DFT results

ZrSnS2Se2 (space group Cm), -2.4% biaxial strain in the (100) plane by r2SCAN+D3(BJ) -> near-Fermi-level density of states (DOS, window half-width ≈ 0.2 eV) 0.066 states/eV per atom, strain energy 12.72 meV per atom, average in-plane stress (tensile positive) -3.498 GPa
Si4GeCSn2 (space group Cm), (001)-plane biaxial strain: +1.5% by revPBE+D3(BJ) -> near-Fermi-level density of states (DOS, window half-width ≈ 0.2 eV) 0.101 states/eV per atom
YMnS3 (space group Pm-3m) by DFT-PBEsol -> near-Fermi-level density of states (DOS, window half-width ≈ 0.2 eV) 0.269 states/eV per atom, DOS spin polarization near EF -21.35 %, maximum spin magnetic moment on a single atom 3.136 Bohr magnetons
LiRh (space group P-6m2) by DFT-r2SCAN -> near-Fermi-level density of states (DOS, window half-width ≈ 0.2 eV) 0.829 states/eV per atom
FeB-type YNi, biaxially strained by +1.6% in the (001) plane, cell otherwise fixed by DFT-PBEsol -> near-Fermi-level density of states (DOS, window half-width ≈ 0.2 eV) 0.762 states/eV per atom, strain energy 5.479 meV per atom, average in-plane stress (tensile positive) 2.851 GPa
Pd3Pt2NiSi3 (space group Pm) by vdW-DF-C09 -> near-Fermi-level density of states (DOS, window half-width ≈ 0.2 eV) 0.211 states/eV per atom
RhPtAl2 (space group P4/mmm), (001)-plane biaxial strain: -2.25% by DFT-PBEsol -> near-Fermi-level density of states (DOS, window half-width ≈ 0.2 eV) 0.547 states/eV per atom, average Fermi velocity 4.659 10⁵ m/s, strain energy 11.60 meV per atom, average in-plane stress (tensile positive) -0.993 GPa
PdNiGe2 (space group Pmn21), -1% [001] uniaxial strain by DFT-PBE -> near-Fermi-level density of states (DOS, window half-width ≈ 0.2 eV) 0.299 states/eV per atom
cubic perovskite lanthanum ferrite, at 6 GPa by DFT-PBE -> near-Fermi-level density of states (DOS, window half-width ≈ 0.2 eV) 0.501 states/eV per atom, DOS spin polarization near EF -65.18 %
CdCuGeSiO6 (space group R3) by r2SCAN+rVV10 -> near-Fermi-level density of states (DOS, window half-width ≈ 0.2 eV) 0.315 states/eV per atom, DOS spin polarization near EF -100 %, maximum spin magnetic moment on a single atom 0.640 Bohr magnetons
RuNbO4 (space group Cmmm), biaxially strained by +2.4% in the (100) plane, cell otherwise fixed by revPBE -> near-Fermi-level density of states (DOS, window half-width ≈ 0.2 eV) 0.634 states/eV per atom, DOS spin polarization near EF -19.78 %, maximum spin magnetic moment on a single atom 0.280 Bohr magnetons
Ag6AlBi (space group Pmm2) by r2SCAN+rVV10 -> near-Fermi-level density of states (DOS, window half-width ≈ 0.2 eV) 0.267 states/eV per atom
Cu2GeO4 (space group I-42m) by r2SCAN+rVV10 -> near-Fermi-level density of states (DOS, window half-width ≈ 0.2 eV) 0.395 states/eV per atom
Sr2MnCoO6 (space group Fm-3m), -1.6% uniaxial strain along [110] by DFT-PBE -> near-Fermi-level density of states (DOS, window half-width ≈ 0.2 eV) 0.752 states/eV per atom, DOS spin polarization near EF -14.22 %, maximum spin magnetic moment on a single atom 2.741 Bohr magnetons, strain energy 2.199 meV per atom, uniaxial stress σ (positive in tension) -3.618 GPa
Fe3Mn (space group R-3m) by WC -> near-Fermi-level density of states (DOS, window half-width ≈ 0.2 eV) 1.171 states/eV per atom, average Fermi velocity 2.898 10⁵ m/s, DOS spin polarization near EF 41.66 %, maximum spin magnetic moment on a single atom 1.922 Bohr magnetons
dicobalt silicide (space group Fm-3m) by DFT-PBEsol -> near-Fermi-level density of states (DOS, window half-width ≈ 0.2 eV) 1.368 states/eV per atom, average Fermi velocity 3.058 10⁵ m/s, DOS spin polarization near EF -38.14 %, maximum spin magnetic moment on a single atom 0.269 Bohr magnetons